Computed values

According to DFT (r2SCAN), In6WO12 (R-3) has a calculated min. direct gap of 2.76 eV and a calculated SOC-corrected band gap of 2.71 eV.
According to DFT (r2SCAN), Sr3W2O9 (No. 15) has a calculated min. direct gap of 3.31 eV and a calculated SOC-corrected band gap of 3.24 eV.